Ba1 Ca1 Mg1 O8 Si2 Sr1 (P3m1, trigonal)
functional: MACE-MPA-0 (machine-learned potential)
average volume per atom: 13.2 Å³ per atom

TiSn3S8 (R-3m), +2.25% biaxial strain in the (0001) plane, other dimensions held
functional: DFT (PBEsol)
calculated smallest valence-to-conduction band gap at the same k-point: 0.487 eV

CoPt2NiSi4 (Pm), +4.5% shear strain between [001] and [010]
functional: MACE-MPA-0 (machine-learned potential)
elastic strain energy: 8.164 meV per atom
τ_shear: 4.266 GPa

Cu1 Te1, 2D slab
functional: DFT (PBE)
unit cell dimension a: 3.245 angstrom
lattice constant b: 4.054 angstrom
average nearest-neighbor distance ⟨d_NN⟩: 2.611 angstrom
thickness t measured between outermost atomic centres: 3.841 angstrom
distance from tellurium to the closest atom in its first coordination shell: 2.611 angstrom
maximum first-shell Te–neighbour separation r_max: 2.729 angstrom